First-principles data

| Compound | Case | Method | Remark | Free-surface segregation energy from a substitutional site in bulk Al (negative if bound) (solute at its most stable site on either fracture surface) [eV] |
|---|---|---|---|---|
| Al (fcc) sigma-7 (321)[-111] symmetric tilt grain boundary with Pb solute | one solute atom per 1.19 nm² | r2SCAN | not checked against measurements | -2.42 |